DFT results

crystal; space group; case; method; result
GaAlNSb; Pmc2_1, No. 26; constrained to the GaAlNAs lattice; r2SCAN meta-GGA; DOS within ~0.2 eV of E_F 0.118 states/eV per atom
ordered Hf0.2Zr0.8N; Immm, No. 71; -; DFT (PBEsol); "crystallographic density D_x 8.703 g/cm³; mean NN distance 2.260 Å; unit-cell edge length a 3.207 Å; lattice constant b 4.539 Å; c-axis lattice parameter 16.08 Å; Zr-site bond length averaged over the 6 nearest neighbours 2.276 Å"